Relaxed structures from a DFT study of H2O adsorbed on Ru(0001) precovered with 2.9 CH2CHCH2 per nm²

They can include metastable forms and reference structures, such as a clean host or a free molecule. Learned potentials proposed many of the starting structures, and made any amorphous part.

A slab (C9H17ORu64), relaxed in rev-vdW-DF2 with the first 32 atoms held:
91
Lattice="10.8425 0 0 -5.4212 9.3898 0 0 0 22.5" pbc="T T F"
Ru 0 1.565 6
Ru 2.711 1.565 6
Ru 5.421 1.565 6
Ru 8.132 1.565 6
Ru -1.355 3.912 6
Ru 1.355 3.912 6
Ru 4.066 3.912 6
Ru 6.777 3.912 6
Ru -2.711 6.26 6
Ru 0 6.26 6
Ru 2.711 6.26 6
Ru 5.421 6.26 6
Ru -4.066 8.607 6
Ru -1.355 8.607 6
Ru 1.355 8.607 6
Ru 4.066 8.607 6
Ru 1.355 0.783 8.138
Ru 4.066 0.783 8.138
Ru 6.777 0.783 8.138
Ru 9.487 0.783 8.138
Ru 0 3.13 8.138
Ru 2.711 3.13 8.138
Ru 5.421 3.13 8.138
Ru 8.132 3.13 8.138
Ru -1.355 5.477 8.138
Ru 1.355 5.477 8.138
Ru 4.066 5.477 8.138
Ru 6.777 5.477 8.138
Ru -2.711 7.825 8.138
Ru 0 7.825 8.138
Ru 2.711 7.825 8.138
Ru 5.421 7.825 8.138
Ru 5.413 1.572 10.25
Ru 0.005 1.559 10.274
Ru 2.714 1.559 10.261
Ru 8.151 1.565 10.253
Ru -1.353 3.907 10.272
Ru 1.363 3.906 10.261
Ru 4.064 3.914 10.267
Ru 6.782 3.91 10.28
Ru 2.725 6.246 10.279
Ru -2.706 6.261 10.26
Ru 0.006 6.258 10.275
Ru 5.425 6.265 10.259
Ru -4.065 8.601 10.27
Ru -1.355 8.604 10.273
Ru 1.356 8.592 10.265
Ru 4.062 8.607 10.283
Ru 6.772 0.749 12.339
Ru 1.341 0.78 12.325
Ru 4.085 0.776 12.322
Ru 9.496 0.761 12.31
Ru 5.45 3.174 12.341
Ru -1.322 5.478 12.312
Ru 1.351 5.487 12.316
Ru 4.061 5.474 12.314
Ru -0.002 7.78 12.321
Ru 2.721 7.793 12.349
Ru 5.396 7.848 12.335
Ru -0.031 3.13 12.39
Ru 2.722 3.148 12.381
Ru 8.086 3.111 12.355
Ru 6.793 5.489 12.37
Ru -2.694 7.84 12.391
C 5.59 0.304 14.193
C 6.753 2.547 14.217
H 4.6 0.827 14.343
H 1.285 1.258 14.408
C 1.244 2.378 14.359
H 5.756 3.045 14.409
C -3.933 7.144 14.402
C 6.759 1.11 14.46
C 2.502 3.066 14.534
C 6.825 5.712 14.517
H 5.953 7.715 14.472
C -0.06 2.945 14.553
H 2.003 6.86 14.647
C -2.731 7.902 14.562
H 0.152 8.69 14.646
H 7.522 3.126 14.753
H 3.515 7.162 14.766
O 2.64 7.607 14.752
H -0.848 2.249 14.865
H 5.878 5.317 14.904
H -2.835 8.931 14.92
H 7.591 0.657 15.006
H 3.315 2.471 14.963
H -0.11 3.924 15.041
H 2.43 4.064 14.983
H 7.71 5.238 14.963
H -1.874 7.369 14.989

A slab (C9H17ORu64), relaxed in rev-vdW-DF2 with the first 32 atoms held:
91
Lattice="10.8425 0 0 -5.4212 9.3898 0 0 0 22.5" pbc="T T F"
Ru 0 1.565 6
Ru 2.711 1.565 6
Ru 5.421 1.565 6
Ru 8.132 1.565 6
Ru -1.355 3.912 6
Ru 1.355 3.912 6
Ru 4.066 3.912 6
Ru 6.777 3.912 6
Ru -2.711 6.26 6
Ru 0 6.26 6
Ru 2.711 6.26 6
Ru 5.421 6.26 6
Ru -4.066 8.607 6
Ru -1.355 8.607 6
Ru 1.355 8.607 6
Ru 4.066 8.607 6
Ru 1.355 0.783 8.138
Ru 4.066 0.783 8.138
Ru 6.777 0.783 8.138
Ru 9.487 0.783 8.138
Ru 0 3.13 8.138
Ru 2.711 3.13 8.138
Ru 5.421 3.13 8.138
Ru 8.132 3.13 8.138
Ru -1.355 5.477 8.138
Ru 1.355 5.477 8.138
Ru 4.066 5.477 8.138
Ru 6.777 5.477 8.138
Ru -2.711 7.825 8.138
Ru 0 7.825 8.138
Ru 2.711 7.825 8.138
Ru 5.421 7.825 8.138
Ru 0.001 1.562 10.274
Ru 2.716 1.564 10.263
Ru 5.417 1.568 10.252
Ru 8.148 1.561 10.254
Ru -1.352 3.899 10.271
Ru 1.362 3.914 10.258
Ru 4.062 3.913 10.26
Ru 6.783 3.91 10.274
Ru 2.723 6.247 10.286
Ru -2.709 6.259 10.258
Ru 0.005 6.258 10.279
Ru 5.423 6.258 10.253
Ru -4.064 8.601 10.262
Ru -1.353 8.601 10.274
Ru 1.356 8.592 10.263
Ru 4.06 8.607 10.286
Ru 6.764 0.743 12.348
Ru 1.338 0.784 12.299
Ru 4.079 0.779 12.323
Ru 9.518 0.776 12.317
Ru 5.448 3.182 12.335
Ru -1.351 5.485 12.303
Ru 4.072 5.472 12.312
Ru -0.008 7.779 12.316
Ru 2.713 7.8 12.345
Ru 5.4 7.85 12.341
Ru -0.032 3.13 12.395
Ru 2.71 3.126 12.376
Ru 8.074 3.103 12.363
Ru 1.36 5.488 12.351
Ru 6.795 5.491 12.365
Ru -2.7 7.852 12.386
C 5.591 0.352 14.21
C 6.746 2.607 14.214
H 4.597 0.874 14.345
H 5.731 3.089 14.381
C 1.226 3.817 14.389
C -3.965 7.193 14.353
H 5.884 7.714 14.403
C 6.751 1.171 14.466
C 2.497 3.143 14.531
H 1.244 4.934 14.457
C 6.856 5.76 14.505
C -2.822 8.031 14.545
C -0.059 3.208 14.57
H 3.04 6.802 14.698
O 2.802 7.757 14.744
H 3.672 8.217 14.715
H 0.17 8.741 14.667
H 7.48 3.197 14.785
H -3.017 9.068 14.842
H 3.314 3.751 14.938
H -0.869 3.863 14.906
H 5.927 5.34 14.911
H 7.578 0.74 15.035
H 2.443 2.144 14.982
H -0.074 2.21 15.022
H -3.083 5.338 14.966
H -1.951 7.581 15.035

A slab (C9H17ORu64), relaxed in rev-vdW-DF2 with the first 32 atoms held:
91
Lattice="10.8425 0 0 -5.4212 9.3898 0 0 0 22.5" pbc="T T F"
Ru 0 1.565 6
Ru 2.711 1.565 6
Ru 5.421 1.565 6
Ru 8.132 1.565 6
Ru -1.355 3.912 6
Ru 1.355 3.912 6
Ru 4.066 3.912 6
Ru 6.777 3.912 6
Ru -2.711 6.26 6
Ru 0 6.26 6
Ru 2.711 6.26 6
Ru 5.421 6.26 6
Ru -4.066 8.607 6
Ru -1.355 8.607 6
Ru 1.355 8.607 6
Ru 4.066 8.607 6
Ru 1.355 0.783 8.138
Ru 4.066 0.783 8.138
Ru 6.777 0.783 8.138
Ru 9.487 0.783 8.138
Ru 0 3.13 8.138
Ru 2.711 3.13 8.138
Ru 5.421 3.13 8.138
Ru 8.132 3.13 8.138
Ru -1.355 5.477 8.138
Ru 1.355 5.477 8.138
Ru 4.066 5.477 8.138
Ru 6.777 5.477 8.138
Ru -2.711 7.825 8.138
Ru 0 7.825 8.138
Ru 2.711 7.825 8.138
Ru 5.421 7.825 8.138
Ru -1.333 3.913 10.247
Ru 8.138 1.548 10.257
Ru -0.007 1.567 10.291
Ru 2.719 1.562 10.26
Ru 5.43 1.569 10.27
Ru 1.37 3.919 10.283
Ru 4.068 3.899 10.261
Ru 6.774 3.915 10.268
Ru -2.704 6.261 10.271
Ru 0.006 6.258 10.271
Ru 2.711 6.262 10.256
Ru 5.433 6.261 10.275
Ru -4.061 8.601 10.261
Ru -1.357 8.61 10.273
Ru 1.363 8.606 10.269
Ru 4.073 8.607 10.279
Ru 1.364 0.77 12.318
Ru 6.768 0.798 12.307
Ru 0.038 3.077 12.348
Ru 2.734 3.149 12.315
Ru 5.396 3.148 12.32
Ru -1.367 5.46 12.324
Ru 4.091 5.454 12.309
Ru 6.743 5.484 12.327
Ru 0.007 7.828 12.32
Ru 5.414 7.811 12.319
Ru 4.096 0.796 12.387
Ru 9.523 0.836 12.38
Ru 8.108 3.155 12.365
Ru 1.383 5.467 12.387
Ru -2.711 7.803 12.384
Ru 2.732 7.853 12.392
C -2.458 4.328 14.242
C -1.068 2.197 14.252
H 1.766 0.542 14.418
H -0.146 2.833 14.417
H -1.509 4.93 14.351
C 1.423 7.106 14.365
H 0.415 7.598 14.407
C -2.683 9.374 14.376
C 8.52 2.911 14.484
C 1.425 5.674 14.542
C -2.773 7.949 14.547
C 3.923 0.781 14.552
C 2.549 7.977 14.552
H 7.535 4.835 14.72
H 5.245 5.698 14.657
H 9.925 1.272 14.832
H 3.768 1.813 14.882
H -3.731 7.559 14.904
H 2.314 9.006 14.85
H 4.771 0.289 15.043
H 7.725 2.403 15.039
H 0.512 5.245 14.97
H 2.339 5.257 14.98
H -1.908 7.468 15.02
H 3.428 7.553 15.05
O 5.358 5.784 15.637
H 4.978 4.96 15.988

A slab (C9H17ORu64), relaxed in rev-vdW-DF2 with the first 32 atoms held:
91
Lattice="10.8425 0 0 -5.4212 9.3898 0 0 0 22.5" pbc="T T F"
Ru 0 1.565 6
Ru 2.711 1.565 6
Ru 5.421 1.565 6
Ru 8.132 1.565 6
Ru -1.355 3.912 6
Ru 1.355 3.912 6
Ru 4.066 3.912 6
Ru 6.777 3.912 6
Ru -2.711 6.26 6
Ru 0 6.26 6
Ru 2.711 6.26 6
Ru 5.421 6.26 6
Ru -4.066 8.607 6
Ru -1.355 8.607 6
Ru 1.355 8.607 6
Ru 4.066 8.607 6
Ru 1.355 0.783 8.138
Ru 4.066 0.783 8.138
Ru 6.777 0.783 8.138
Ru 9.487 0.783 8.138
Ru 0 3.13 8.138
Ru 2.711 3.13 8.138
Ru 5.421 3.13 8.138
Ru 8.132 3.13 8.138
Ru -1.355 5.477 8.138
Ru 1.355 5.477 8.138
Ru 4.066 5.477 8.138
Ru 6.777 5.477 8.138
Ru -2.711 7.825 8.138
Ru 0 7.825 8.138
Ru 2.711 7.825 8.138
Ru 5.421 7.825 8.138
Ru 4.082 3.911 10.227
Ru -2.706 6.262 10.25
Ru -0.004 1.562 10.261
Ru 2.702 1.553 10.265
Ru 5.423 1.567 10.278
Ru 8.143 1.557 10.261
Ru -1.345 3.903 10.257
Ru 1.353 3.891 10.262
Ru 6.781 3.912 10.283
Ru 5.426 6.248 10.293
Ru -0.004 6.261 10.258
Ru 2.709 6.266 10.285
Ru -4.061 8.6 10.28
Ru -1.354 8.598 10.291
Ru 1.357 8.598 10.253
Ru 4.068 8.601 10.256
Ru 1.369 0.764 12.306
Ru 4.064 0.758 12.346
Ru 6.76 0.791 12.301
Ru 5.455 3.112 12.315
Ru 8.123 3.098 12.306
Ru 4.062 5.445 12.317
Ru 1.313 5.467 12.329
Ru -2.727 7.848 12.347
Ru 0.01 7.838 12.313
Ru 5.417 7.838 12.323
Ru 9.499 0.812 12.391
Ru 2.738 3.113 12.361
Ru 0.03 3.174 12.377
Ru -1.381 5.488 12.362
Ru 6.741 5.484 12.411
Ru 2.692 7.826 12.39
C 0.978 4.031 14.229
C 3.512 3.855 14.296
H 3.578 4.964 14.413
H 1.13 5.154 14.35
C -3.038 6.167 14.41
C 4.007 8.732 14.394
C 2.207 3.273 14.462
C -1.732 5.546 14.493
H -3.081 7.276 14.511
H 4.976 8.177 14.451
C 9.52 0.764 14.562
C 6.574 5.463 14.585
C 2.81 7.943 14.553
O 4.217 0.732 14.741
H 5.2 0.769 14.665
H 4.358 3.335 14.759
H -1.4 9.159 14.754
H -0.36 1.152 14.91
H 0.122 3.781 14.872
H -1.759 4.535 14.922
H 5.705 6.028 14.933
H -0.944 6.17 14.934
H 8.651 1.261 15.007
H 2.14 2.308 14.974
H 6.64 4.448 14.992
H 2.951 6.938 14.963
H 1.956 8.465 14.999

A slab (C9H17ORu64), relaxed in rev-vdW-DF2 with the first 32 atoms held:
91
Lattice="10.8425 0 0 -5.4212 9.3898 0 0 0 22.5" pbc="T T F"
Ru 0 1.565 6
Ru 2.711 1.565 6
Ru 5.421 1.565 6
Ru 8.132 1.565 6
Ru -1.355 3.912 6
Ru 1.355 3.912 6
Ru 4.066 3.912 6
Ru 6.777 3.912 6
Ru -2.711 6.26 6
Ru 0 6.26 6
Ru 2.711 6.26 6
Ru 5.421 6.26 6
Ru -4.066 8.607 6
Ru -1.355 8.607 6
Ru 1.355 8.607 6
Ru 4.066 8.607 6
Ru 1.355 0.783 8.138
Ru 4.066 0.783 8.138
Ru 6.777 0.783 8.138
Ru 9.487 0.783 8.138
Ru 0 3.13 8.138
Ru 2.711 3.13 8.138
Ru 5.421 3.13 8.138
Ru 8.132 3.13 8.138
Ru -1.355 5.477 8.138
Ru 1.355 5.477 8.138
Ru 4.066 5.477 8.138
Ru 6.777 5.477 8.138
Ru -2.711 7.825 8.138
Ru 0 7.825 8.138
Ru 2.711 7.825 8.138
Ru 5.421 7.825 8.138
Ru 5.415 1.552 10.245
Ru 8.151 1.555 10.237
Ru 2.711 1.549 10.259
Ru 0.011 1.554 10.277
Ru -1.343 3.902 10.276
Ru 1.361 3.9 10.256
Ru 4.066 3.911 10.268
Ru 6.781 3.914 10.282
Ru 2.725 6.249 10.281
Ru -2.708 6.258 10.263
Ru 0.007 6.261 10.27
Ru 5.426 6.26 10.257
Ru -4.062 8.596 10.272
Ru -1.352 8.605 10.271
Ru 1.358 8.608 10.277
Ru 4.072 8.609 10.289
Ru 1.346 0.771 12.315
Ru 4.067 0.777 12.335
Ru 9.504 0.77 12.336
Ru 5.401 3.134 12.329
Ru 8.153 3.119 12.322
Ru -1.328 5.478 12.305
Ru 1.346 5.502 12.303
Ru 4.074 5.471 12.307
Ru 0.005 7.777 12.315
Ru 2.712 7.789 12.344
Ru 5.407 7.83 12.335
Ru 6.776 0.778 12.402
Ru -0.004 3.155 12.397
Ru 2.716 3.157 12.379
Ru 6.785 5.46 12.374
Ru -2.682 7.835 12.389
C 5.475 1.603 14.133
C 7.965 1.544 14.165
H 5.466 2.721 14.338
H 8.003 2.664 14.337
C -3.951 7.049 14.394
C 6.701 0.92 14.502
H 4.55 1.142 14.543
C 1.295 2.615 14.456
C 2.57 3.278 14.537
C 6.823 5.616 14.531
H 5.923 7.602 14.461
H 8.862 1.049 14.588
H 1.289 1.516 14.589
C 0.03 3.28 14.566
H 1.889 7.019 14.633
C -2.768 7.844 14.56
H 3.434 6.938 14.708
O 2.693 7.582 14.753
H 0.064 4.317 14.922
H 2.527 4.311 14.903
H 5.877 5.216 14.916
H -2.917 8.868 14.92
H -0.784 2.701 15.002
H 3.374 2.706 15.005
H 7.708 5.142 14.976
H -1.898 7.344 15
H 6.678 0.011 15.103
